Computed values

We ran DD-PBE0 on HSE06 geometries on a defect pair of a native O interstitial and Zr incorporated on the In sublattice (Oᵢ–Zr(In)) in bixbyite indium oxide (charge 0, spin 1/2, on the In site with 6 O at a mean 2.19 Å, about C1 symmetry, nucleus: In with 6 O at 2.09 to 2.22 Å, 3.8 Å from the atom with the most spin) (remark: this charge is never the stable one) and found that its e²Qq/h of ¹¹⁵In is 147 MHz and its local spin population from Voronoi analysis is 0.001 electrons.